GaMe3 adsorbed on bare α-MoO3(010), coverage 0.77 per nm², intact | r2SCAN+rVV10 (remark: the gap nearly closes, so it's sensitive to the cell and method; at best metastable, as a reacted form is lower in r2SCAN+rVV10) | shortest bond length between an Ga atom of the adsorbate and an O atom of the surface: 2.20 Å | largest change in d(Ga–C) from the free to the adsorbed molecule: 0.026 Å
GaEt3 adsorbed on hydroxylated anatase TiO2(001), with 4.7 terminal OH per nm², coverage 0.78 per nm², intact | r2SCAN+rVV10 (remark: the real surface's reconstruction is left out) | shortest bond length between an Ga atom of the adsorbate and an O atom of the surface: 2.17 Å | largest change in d(Ga–C) from the free to the adsorbed molecule: 0.022 Å
GaMe3 adsorbed on amorphous SiO2 with 4.1 OH per nm², coverage 0.69 per nm², intact | r2SCAN+rVV10 (remark: one small patch, and a learned potential made the glass; the surface is metastable, as it has a lower form) | shortest bond length between an Ga atom of the adsorbate and an O atom of the surface: 2.28 Å | largest change in d(Ga–C) from the free to the adsorbed molecule: 0.019 Å
GaEt3 adsorbed on Si0.5Ge0.5(100), with OH on each dimer's Si and H on its Ge, on alternate sides of the row, coverage 0.82 per nm², intact | r2SCAN+rVV10 (remark: one random arrangement of the alloy) | shortest bond length between an Ga atom of the adsorbate and an O atom of the surface: 2.17 Å | largest change in d(Ga–C) from the free to the adsorbed molecule: 0.025 Å
GaMe2(OiPr) adsorbed on hydroxylated α-Al2O3(0001), with 15.3 bridging OH per nm², coverage 0.73 per nm², intact | r2SCAN+rVV10 | shortest bond length between an Ga atom of the adsorbate and an O atom of the surface: 2.04 Å | minimum H-bond length, surface O-H···O (H···acceptor distance): 1.56 Å | largest change in d(Ga–O) from the free to the adsorbed molecule: 0.098 Å | largest change in d(Ga–C) from the free to the adsorbed molecule: 0.028 Å
GaEt3 adsorbed on Ru(0001), with a quarter layer of O in hcp hollows (2×2), coverage 0.99 per nm², intact | vdW-DF2 (remark: at best metastable, as a reacted form is lower in r2SCAN+rVV10) | shortest bond length between an Ga atom of the adsorbate and an O atom of the surface: 2.24 Å
GaMe3 adsorbed on TiN(111), with a full layer of O in the places of the next N, and H on one O in three, coverage 1.08 per nm², intact | rev-vdW-DF2 (remark: an idealized termination) | shortest bond length between an Ga atom of the adsorbate and an O atom of the surface: 2.21 Å